First-principles data

- a-SiO₂ (4.1 OH/nm²), tetrakis(dimethylamido)hafnium adsorbed on a full inhibitor layer of HCOOH (bound by HCOOH + OH* → CHO2* + H2O; 4.1 per nm²), 1.45 nm² periodic slab model: rev-vdW-DF2//r²SCAN+rVV10 (remark: not checked against measurements; one patch of a glass that a learned potential made; the slab has a lower form) molecular E_ads, negative for exothermic adsorption -0.67 eV
- bare Ru(0001) surface, butyl(dimethylamino)dimethylsilane adsorbed, 1.01 nm² periodic slab model: RPBE//r²SCAN+rVV10 (remark: not checked against measurements; crowded by its periodic images) molecular E_ads, negative for exothermic adsorption 0.98 eV
- θ-TaN(0001), with a full layer of NH in the places of the next N, butanethiol adsorbed, 0.89 nm² cell: optB88-vdW//r²SCAN+rVV10 (remark: not checked against measurements; a structure isn't fully relaxed; its electronic state is in doubt) molecular E_ads, negative for exothermic adsorption -0.68 eV
- clean TiN(100), MoOF4 adsorbed on a full inhibitor layer of acetic acid (bound by AcOH → C2H3O2* + ½ H2; 5.6 per nm²), 1.78 nm² periodic slab model: optB88-vdW//r²SCAN+rVV10 (remark: not checked against measurements; its electronic state is in doubt; the adsorbed precursor is ionized, so this holds only at about one per cell) molecular E_ads, negative for exothermic adsorption -1.27 eV
- bare Mo(110) surface, Mo(CO)6 adsorbed on a full inhibitor layer of CF3COOH (bound by CF3COOH → C2OF3* + O* + ½ H2; 3.9 per nm²), 1.54 nm² periodic slab model: rev-vdW-DF2//r²SCAN+rVV10 (remark: not checked against measurements) molecular E_ads, negative for exothermic adsorption -0.47 eV
- Cu₂O(100) with a bridging OH density of 5.6 nm⁻², as a model of the native oxide on Cu, tetrakis(dimethylamido)hafnium adsorbed on a full inhibitor layer of bis(dimethylamino)dimethylsilane (bound by SiMe2(NMe2)2 + H* → SiC4H12N* + C2H7N; 1.4 per nm²), less one molecule per cell,, 1.43 nm² periodic slab model: rev-vdW-DF2//r²SCAN+rVV10 (remark: not checked against measurements) molecular E_ads, negative for exothermic adsorption -1.21 eV
- a-HfO₂ (6.7 OH/nm²), MoCl5 adsorbed on a full inhibitor layer of ethanol (bound by EtOH + OH* → C2H5O* + H2O; 5.9 per nm²), less one molecule per cell,, 1.19 nm² periodic slab model: r²SCAN+rVV10 (remark: not checked against measurements; its electronic state is in doubt; one patch of a glass that a learned potential made; the adsorbed precursor has a lower state, perhaps behind a barrier) molecular E_ads, negative for exothermic adsorption -0.70 eV
- bare Cu(111) surface, MoO2Cl2 adsorbed on a full inhibitor layer of acetic acid (bound by AcOH → C2H3O2* + ½ H2; 6.7 per nm²), less one molecule per cell,, 1.48 nm² periodic slab model: rev-vdW-DF2//r²SCAN+rVV10 (remark: not checked against measurements; it binds more strongly between the inhibitors) molecular E_ads, negative for exothermic adsorption -0.51 eV
- amorphous Si₃N₄ with surface densities of 4.3 NH₂ and 4.3 NH per nm², HfI4 adsorbed on a full inhibitor layer of acetic acid (bound by AcOH + NH2* → C2H3O2* + NH3; 4.3 per nm²), less one molecule per cell,, 1.16 nm² periodic slab model: rev-vdW-DF2//r²SCAN+rVV10 (remark: not checked against measurements; one patch of a glass that a learned potential made; the slab has a lower form) molecular E_ads, negative for exothermic adsorption -1.44 eV
- bare W(110) surface, tris(cyclopentadienyl)lanthanum adsorbed, 1.13 nm² periodic slab model: optB88-vdW//r²SCAN+rVV10 (remark: not checked against measurements; crowded by its periodic images; the adsorbed molecule has a nearly broken bond) molecular E_ads, negative for exothermic adsorption -2.92 eV
- m-ZrO₂(1̄11) hydroxylated with 4.5 bridging OH nm⁻², bis(ethylcyclopentadienyl)ruthenium adsorbed on a full inhibitor layer of acetic acid (bound by AcOH + OH* → C2H3O2* + H2O; 4.5 per nm²), 1.33 nm² periodic slab model: r²SCAN+rVV10 (remark: not checked against measurements) molecular E_ads, negative for exothermic adsorption -0.97 eV
- a-Al₂O₃ (7.2 OH/nm²), HfCl4 adsorbed on a full inhibitor layer of bis(dimethylamino)dimethylsilane (bound by SiMe2(NMe2)2 + H* → SiC4H12N* + C2H7N; 1.8 per nm²), less one molecule per cell,, 1.11 nm² periodic slab model: r²SCAN+rVV10 (remark: not checked against measurements; includes a rearrangement of the surface; one patch of a glass that a learned potential made; the slab has a lower form) molecular E_ads, negative for exothermic adsorption -2.67 eV